Calculated properties

crystal, symmetry, theory, formation energy [eV atom⁻¹]
Pt₂Au₂Zn₃, "C2/m, monoclinic", r2SCAN, -0.3
Zr₆RhSn₂, "P6̄2m, hexagonal", r2SCAN, -0.6
BaAg₃Cd₂, "P6/mmm, hexagonal", r2SCAN, -0.2
Cr₄USe₈, "R3̄m, rhombohedral", r2SCAN, -1.0
YbLuRh₄, "F4̄3m, cubic", r2SCAN, -0.7
Pd₆SiSb₂, "P6̄2m, hexagonal", r2SCAN, -0.5
NiPd₃, "Pnnm, orthorhombic", r2SCAN, 0.0
Y5O4F7, Aea2, r2SCAN, -4.3